formula	symmetry	system	functional	result
tetragonal Ag$_{2}$ZnSiTe$_{4}$	I$\bar{4}$, #82	temperature: 300	HSE06	phonon thermal conductivity along c at 300 K from Boltzmann transport calculations with the HSE06 hybrid functional 1.39 W/(m K)
BaAu2Cd5	Immm	-	r2SCAN	volume per atom 25 A^3/atom
orthorhombic Cs$_{2}$CuTaSe$_{4}$	Fddd, #70	start: r²SCAN	GW (G0W0@r²SCAN)	theoretical energy band gap 3.2 eV
monoclinic Hg$_{4}$SiS$_{6}$ (100)	Cc, #9	-	r2SCAN	surface energy σ 0.2 J m-2